Simulation summary

formula & system & functional & remark & result \\
\hline
gas-phase reaction HfCp2Cl2 + cyclo[CH2SiH2CH2SiH2] → Hf(CH2SiH2CH2SiH2Cl)Cp2Cl & second reactant: a molecular model of a carbosilane ring of two Si; surface modeled: a low-k organosilicate & transition-state theory with Eckart tunneling on PW6B95-D3(BJ)//ωB97X-D3(BJ) & not checked against measurements; another of the model's groups binds in the highest saddle, which may lie too low & log10 of the rate constant in cm³ molecule⁻¹ s⁻¹ (100 °C, high-pressure limit) -33.3; log10 of the rate constant in cm³ molecule⁻¹ s⁻¹ (200 °C, high-pressure limit) -29.7; log10 of the rate constant in cm³ molecule⁻¹ s⁻¹ (300 °C, high-pressure limit) -27.3; log10 of the rate constant in cm³ molecule⁻¹ s⁻¹ (400 °C, high-pressure limit) -25.7 \\
Si_Ga substitutional defect near the Al$_{2}$O$_{3}$/GaN(0001) interface & 3.5 Å into the GaN from interface 1, the Ga face, (0001), of GaN against Al2O3 & HISS & one site in one model; shallow levels aren't counted & stable charge across the gap of GaN 1 e \\
zinc-blende BN & chromium incorporated on the boron sublattice (CrB), charge -1, spin 2, about Cs symmetry, nucleus: Cr with 4 N at 1.84 to 1.87 Å, part of the defect and with the most spin & HSE06 & not checked against measurements & quadrupole coupling eQVzz/h of ⁵³Cr -55.3 MHz; field-gradient asymmetry η 0.23 \\
O interstitial near where Al$_{2}$O$_{3}$ meets the (0001) face of Al$_{0.25}$Ga$_{0.75}$N & 0.5 Å into the Al0.25Ga0.75N from interface 1, the Ga face, (0001), of Al0.25Ga0.75N against Al2O3, bonded to 1 Al + 3 Ga at charge +2, bonded to 1 Al + 2 Ga at charge -2 & TASK & one site in one model; includes a wider rearrangement of the stack; the defect moves or rebonds away from this site; its depth differs with its charge; the same calculation in HSE06 missed its lab check & transition level above valence band of Al0.25Ga0.75N (0/-2) 2.42 eV \\